Computed values

Ni3Si [Pm-3m] by rVV10 → unit-cell edge length a 3.524 Å [lab value: a = 3.5 Å (L1_2)]